DFT results

| crystal | system | method | lowest optical phonon at the zone centre (negative if imaginary) [cm⁻¹] | mean electronic relative permittivity | long-wavelength refractive index (mean over directions) | measured |
|---|---|---|---|---|---|---|
| orthorhombic perovskite TiBaO$_3$ | +1% uniaxial strain along [010] | DFT-PBE | 85.16 | 5.468 | 2.338 | unstrained TiBaO3 (P4mm): electronic permittivity 5.76 (square of refractive index); unstrained TiBaO3 (orthorhombic, Amm2): refractive index 2.395 (at 589 nm, least principal value) |